crystal & symmetry & method & remark & result \\
\hline
Mo3Ni & Pm-3n & r²SCAN & - & ρ_calc 10.05 g cm⁻³; average nearest-neighbor distance 2.500 angstrom; a 4.857 angstrom; average nearest-neighbor distance at the 12-coordinate Ni site 2.715 angstrom \\
tetragonal Ru2FePd5 intermetallic & I4/mmm, no. 139 & BEEF-vdW & not the ground state & net spin moment 0.48 μB/atom \\
tetragonal copper cadmium gallium selenide (CuCd2GaSe4) & I-4, no. 82 & r²SCAN & without LO-TO splitting & maximum zone-center phonon frequency (no LO-TO splitting) 242 cm-1 \\
Heusler YCu2In & Fm-3m, no. 225 & LDA+U & without LO-TO splitting & maximum zone-center phonon frequency (no LO-TO splitting) 198 cm-1 \\